phenol adsorbed on bare Rh(111) (coverage 1.01 per nm², intact) was studied in vdW-DF2, where its shortest bond from adsorbate C to surface Rh equals 2.29 Å.